Calculated properties

Task: estimate the r²SCAN+rVV10 result for a vacuum-separated ZrO2 (011) slab containing 8 cation planes and constructed from the antipolar orthorhombic structure (space group Pbca) (Miller indices referred to a 10.1 × 5.3 × 5.1 Å cell, 3 H2O adsorbed per 74 Å² surface cell on each side) (remark: not checked against measurements; sensitive to the arrangement of H; the k-mesh can miss a band edge).
Answer: bulk-based electron affinity of the surface with the higher vacuum level 2.41 eV and E_vac − E_CBM(bulk) at the face with the lower vacuum level 2.39 eV